Calculated properties

Formula, System, Functional, Remark, Increase in s-electron count within the atomic sphere relative to the same atom without the defect
amorphous GaZnO_x (Ga/Zn = 1/1), "Ga atom (with a share of the trapped electrons; neighbours O at 1.89, 1.92 and 1.96 Å; nearest metal Ga at 2.63 Å; 1.49 Å from the defect) at an O vacancy (charge 0; the missing O was bonded to 2 Ga and 1 Zn; nearest metals Ga at 1.5 Å, Ga at 1.6 Å, Zn at 2.3 Å, Zn at 3.3 Å and Ga at 3.6 Å)", r²SCAN, a learned potential made the glass, 0.09
a-InGaZnO (In:Ga:Zn = 4:1:1), "In atom (with a share of the trapped electrons; neighbours O at 2.09, 2.10, 2.21 and 2.29 Å; nearest metal In at 2.97 Å; 1.62 Å from the defect) at an O vacancy (charge 0; the missing O was bonded to 4 In; nearest metals In at 1.6 Å, In at 1.9 Å, In at 2.0 Å, In at 2.7 Å and In at 3.6 Å)", r²SCAN, a learned potential made the glass, 0.09
glassy InGaZnO4, "Zn atom (with a share of the trapped electrons; neighbours O at 2.06, 2.16, 2.17 and 2.26 Å; nearest metal Ga at 2.60 Å; 1.94 Å from the defect) at an O vacancy holding one H (charge -1; as H on metal; the missing O was bonded to 2 Ga and 1 Zn; nearest metals Ga at 1.4 Å, Zn at 1.9 Å, Ga at 2.3 Å, Ga at 3.0 Å and Zn at 3.4 Å)", r²SCAN, "a learned potential made the glass; it may ionize in a larger cell; metals trap two of the electrons, and in HSE06 such forms are almost never as stable as charge +1", 0.08
amorphous In-Zn oxide (In:Zn = 1:3), "Zn atom (with a share of the trapped electrons; neighbours O at 1.94 and 2.10 Å; H at 1.89 Å; nearest metal Zn at 2.47 Å; 1.53 Å from the defect) at an O vacancy holding one H (charge -1; as H on metal; the missing O was bonded to 1 In and 3 Zn; nearest metals Zn at 1.5 Å, Zn at 1.9 Å, In at 2.2 Å, Zn at 2.7 Å and Zn at 2.9 Å)", r²SCAN, "a learned potential made the glass; it may ionize in a larger cell; metals trap two of the electrons, and in HSE06 such forms are almost never as stable as charge +1", 0.07
a-InGaZnO (In:Ga:Zn = 1:2:1), "Ga atom (with a share of the trapped electrons; neighbours O at 1.89, 1.94 and 1.95 Å; nearest metal In at 2.81 Å; 1.81 Å from the defect) at an O vacancy with one H 3.9 Å away (charge -1; as H on metal; the missing O was bonded to 1 In, 2 Ga and 1 Zn; the metals nearest to the vacant site are Ga at 1.8 Å, In at 2.0 Å, In at 2.2 Å, Zn at 2.5 Å and In at 3.2 Å)", r²SCAN, "a learned potential made the glass; the structure isn't a minimum in HSE06; metals trap two of the electrons, and in HSE06 such forms are almost never as stable as charge +1", 0.13
amorphous Ga-Zn oxide (Ga:Zn = 2:1), "Ga atom (with a share of the trapped electrons; neighbours O at 1.85, 1.89 and 1.91 Å; nearest metal Ga at 2.44 Å; 1.5 Å from the defect) at an O vacancy (charge 0; the missing O was bonded to 2 Ga and 1 Zn; nearest metals Ga at 1.2 Å, Ga at 1.5 Å, Zn at 2.7 Å, Ga at 3.5 Å and Zn at 3.6 Å)", r²SCAN, a learned potential made the glass; includes a lasting rearrangement of the glass, 0.10
amorphous InZnO_x (In/Zn = 1/2), "Zn atom (with a share of the trapped electrons; neighbours O at 1.93 and 2.00 Å; nearest metal Zn at 2.55 Å; 1.6 Å from the defect) at an O vacancy holding one H (charge -1; as H on metal; the missing O was bonded to 4 Zn; nearest metals Zn at 1.6 Å, Zn at 1.6 Å, Zn at 1.8 Å, Zn at 2.1 Å and Zn at 3.3 Å)", r²SCAN, "a learned potential made the glass; it may ionize in a larger cell; metals trap two of the electrons, and in HSE06 such forms are almost never as stable as charge +1", 0.09
glassy In2O3, "In atom (with a share of the trapped electrons; neighbours O at 2.11, 2.12, 2.15 and 2.35 Å; nearest metal In at 3.05 Å; 4.42 Å from the defect) at interstitial H (charge -1; as a hydroxyl; nearest metals In at 2.6 Å, In at 2.7 Å, In at 2.8 Å, In at 2.8 Å and In at 2.9 Å)", r²SCAN, "a learned potential made the glass; metals trap two of the electrons, and in HSE06 such forms are almost never as stable as charge +1; includes a lasting rearrangement of the glass", 0.07
amorphous Ga-Zn oxide (Ga:Zn = 5:1), "Ga atom (with a share of the trapped electrons; neighbours O at 1.85, 1.90, 1.98 and 2.34 Å; nearest metal Ga at 2.39 Å; 4.15 Å from the defect) at interstitial H (charge -1; as a hydroxyl; nearest metals Ga at 2.4 Å, Zn at 2.5 Å, Zn at 2.5 Å, Ga at 2.6 Å and Ga at 2.7 Å)", r²SCAN, a learned potential made the glass; metals trap two of the electrons; includes a lasting rearrangement of the glass, 0.07
amorphous In-Ga oxide (In:Ga = 1:2), "Ga atom (with a share of the trapped electrons; neighbours O at 1.89, 1.90 and 1.90 Å; nearest metal In at 2.70 Å; 1.47 Å from the defect) at an O vacancy (charge 0; the missing O was bonded to 1 In and 2 Ga; nearest metals Ga at 1.5 Å, In at 1.5 Å, Ga at 2.5 Å, Ga at 3.3 Å and In at 3.4 Å)", r²SCAN, a learned potential made the glass, 0.09
a-InGaZnO (In:Ga:Zn = 1:1:4), "Zn atom (with a share of the trapped electrons; neighbours O at 1.96 and 1.97 Å; nearest metal Zn at 2.42 Å; 1.66 Å from the defect) at an O vacancy with one H 4.2 Å away (charge -1; as H on metal; the missing O was bonded to 4 Zn; the metals nearest to the vacant site are Zn at 1.5 Å, Zn at 1.7 Å, In at 2.1 Å, Zn at 2.7 Å and Zn at 3.3 Å)", r²SCAN, "a learned potential made the glass; it may ionize in a larger cell; metals trap two of the electrons, and in HSE06 such forms are almost never as stable as charge +1", 0.16
amorphous In-Ga-Zn oxide (In:Ga:Zn = 2:3:1), "In atom (with a share of the trapped electrons; neighbours O at 2.10, 2.10, 2.29, 2.42 and 2.51 Å; nearest metal In at 2.88 Å; 3.04 Å from the defect) at interstitial H (charge -1; as a hydroxyl; nearest metals Ga at 2.5 Å, In at 2.6 Å, In at 2.7 Å, In at 3.0 Å and In at 3.2 Å)", r²SCAN, "a learned potential made the glass; it may ionize in a larger cell; metals trap two of the electrons, and in HSE06 such forms are almost never as stable as charge +1", 0.12
amorphous Ga2O3, "Ga atom (with a share of the trapped electrons; neighbours O at 1.91, 1.91 and 1.94 Å; nearest metal Ga at 2.45 Å; 1.66 Å from the defect) at an O vacancy holding one H (charge -1; as H on metal; the missing O was bonded to 3 Ga; nearest metals Ga at 1.5 Å, Ga at 1.7 Å, Ga at 2.0 Å, Ga at 3.1 Å and Ga at 3.3 Å)", r²SCAN, a learned potential made the glass; metals trap two of the electrons, 0.08
a-InGaZnO (In:Ga:Zn = 3:1:2), "In atom (with a share of the trapped electrons; neighbours O at 2.20, 2.26, 2.28, 2.40 and 2.59 Å; nearest metal In at 2.90 Å; 2.02 Å from the defect) at an O vacancy (charge 0; the missing O was bonded to 4 In; nearest metals In at 2.0 Å, In at 2.1 Å, In at 2.2 Å, In at 2.6 Å and Ga at 3.5 Å)", r²SCAN, a learned potential made the glass; includes a lasting rearrangement of the glass, 0.17
amorphous InZnO_x (In/Zn = 1/1), "Zn atom (with a share of the trapped electrons; neighbours O at 1.94 and 1.99 Å; H at 1.88 Å; nearest metal Zn at 2.76 Å; 1.88 Å from the defect) at an O vacancy holding one H (charge -1; as H on metal; the missing O was bonded to 1 In and 2 Zn; nearest metals Zn at 1.8 Å, In at 2.4 Å, Zn at 2.4 Å, In at 3.4 Å and Zn at 3.7 Å)", r²SCAN, "a learned potential made the glass; it may ionize in a larger cell; metals trap two of the electrons, and in HSE06 such forms are almost never as stable as charge +1", 0.06
amorphous InGaO_x (In/Ga = 2/1), "In atom (with a share of the trapped electrons; neighbours O at 2.14, 2.20, 2.20 and 2.25 Å; nearest metal In at 3.13 Å; 1.84 Å from the defect) at an O vacancy (charge 0; the missing O was bonded to 4 In; nearest metals In at 1.8 Å, In at 1.9 Å, In at 2.4 Å, In at 2.5 Å and Ga at 3.5 Å)", r²SCAN, a learned potential made the glass, 0.10
amorphous InGaO_x (In/Ga = 1/1), "In atom (with a share of the trapped electrons; neighbours O at 2.11, 2.13 and 2.18 Å; nearest metal Ga at 2.75 Å; 1.49 Å from the defect) at an O vacancy (charge 0; the missing O was bonded to 1 In and 2 Ga; nearest metals In at 1.5 Å, Ga at 1.8 Å, Ga at 2.5 Å, Ga at 3.0 Å and Ga at 3.6 Å)", r²SCAN, a learned potential made the glass, 0.15